{"compound": "LaSi2Al2", "space_group": "I4/mmm", "method": "vdW-DF3-opt2", "ΔEf [eV/atom]": -0.41}
{"compound": "SrRh₃Zn₂", "space_group": "P6/mmm, #191", "method": "PBEsol+SOC", "remark": "doubtful: it includes the strain energy of another functional's geometry", "ΔEf [eV/atom]": -0.29}
{"compound": "ZnPbGeO₄", "space_group": "Pmc2₁, #26", "method": "DFT (PBEsol)", "ΔEf [eV/atom]": -1.02}
{"compound": "LiMgIrSn", "space_group": "F-43m, #216", "method": "revTPSS", "ΔEf [eV/atom]": -0.45}
{"compound": "TaAs2", "space_group": "P4/nmm", "method": "DFT (r2SCAN)", "ΔEf [eV/atom]": -0.26}
{"compound": "Ba₂Ca₂As₂O", "space_group": "I4/mmm, #139", "method": "LAK", "remark": "doubtful: it includes the strain energy of another functional's geometry", "ΔEf [eV/atom]": -1.88}
{"compound": "CsSbI6", "space_group": "R-3m", "method": "DFT (r2SCAN)", "ΔEf [eV/atom]": -0.74}
{"compound": "Be₂Ge₂P₃Sb", "space_group": "C2, #5", "method": "DFT (PBEsol)", "ΔEf [eV/atom]": -0.16}
{"compound": "BaSnF6", "space_group": "R-3m", "method": "DFT-LDA", "ΔEf [eV/atom]": -3.31}
{"compound": "KZrSbO₅", "space_group": "C2/c, #15", "method": "DFT (PBEsol)", "ΔEf [eV/atom]": -2.20}
{"compound": "Sc₆Ga₂N", "space_group": "Fm-3m, #225", "method": "hybrid DFT (HSE06)", "remark": "doubtful: it includes the strain energy of another functional's geometry", "ΔEf [eV/atom]": -0.82}
{"compound": "CsRbLa2O4", "space_group": "P-6m2", "method": "DFT (PBEsol)", "ΔEf [eV/atom]": -2.64}
{"compound": "Sb₄Se₃", "space_group": "R-3m, #166", "method": "rev-vdW-DF2", "ΔEf [eV/atom]": -0.18}
{"compound": "Sn₂TeSe₅S", "space_group": "Cm, #8", "method": "r²SCAN+D3(BJ)", "ΔEf [eV/atom]": -0.30}
{"compound": "HgHfI₆", "space_group": "R-3, #148", "method": "DFT (r2SCAN)", "ΔEf [eV/atom]": -0.89}
{"compound": "HfNb₂Pt", "space_group": "P4₂/mmc, #131", "method": "PET-OMat-S (machine-learned potential)", "ΔEf [eV/atom]": -0.45}
{"compound": "InAl₂BSb₄", "space_group": "Amm2, #38", "method": "DFT (PBEsol)", "ΔEf [eV/atom]": 0.18}
{"compound": "ScInN2", "space_group": "Pmmn", "method": "DFT (r2SCAN)", "ΔEf [eV/atom]": -1.03}
{"compound": "Cu2MgO4", "space_group": "I41/amd", "method": "DFT-LDA", "remark": "doubtful: it includes the strain energy of another functional's geometry", "ΔEf [eV/atom]": -1.21}
{"compound": "CdHg₂Zn₂Te₅", "space_group": "R3m, #160", "method": "BLYP", "remark": "doubtful: it includes the strain energy of another functional's geometry", "ΔEf [eV/atom]": -0.29}
{"compound": "MgCdSnS3", "space_group": "P3m1", "method": "DFT-LDA", "ΔEf [eV/atom]": -0.84}
{"compound": "BaSnWO₆", "space_group": "P312, #149", "method": "DFT (r2SCAN)", "ΔEf [eV/atom]": -2.43}
{"compound": "InCuHfSe3", "space_group": "Cmcm", "method": "optB88-vdW", "ΔEf [eV/atom]": -0.88}
{"compound": "TaMo3CN", "space_group": "Cm", "method": "r²SCAN+SOC", "remark": "doubtful: it includes the strain energy of another functional's geometry", "ΔEf [eV/atom]": -0.31}
{"compound": "ScInCO", "space_group": "P63mc", "method": "DFT-LDA", "ΔEf [eV/atom]": -1.24}
{"compound": "NaTlAu₂Te₂", "space_group": "P-3m1, #164", "method": "DFT (PBEsol)", "ΔEf [eV/atom]": -0.31}
{"compound": "WRh₃", "space_group": "Pm-3m, #221", "method": "vdW-DF3-opt2", "ΔEf [eV/atom]": -0.24}
{"compound": "RbLiTeBr₆", "space_group": "P312, #149", "method": "WC", "ΔEf [eV/atom]": -1.10}
{"compound": "ZnAlAsS", "space_group": "R3m, #160", "method": "SCAN", "remark": "doubtful: it includes the strain energy of another functional's geometry", "ΔEf [eV/atom]": -0.79}
{"compound": "Mg₃InGaO₆", "space_group": "R3m, #160", "method": "hybrid DFT (HSE06)", "remark": "doubtful: it includes the strain energy of another functional's geometry", "ΔEf [eV/atom]": -2.36}
{"compound": "Zr2TeSe6", "space_group": "C2/m", "method": "r²SCAN+rVV10", "ΔEf [eV/atom]": -1.03}
{"compound": "MoCuAl2", "space_group": "P4/mmm", "method": "SCAN", "remark": "doubtful: it includes the strain energy of another functional's geometry", "ΔEf [eV/atom]": -0.31}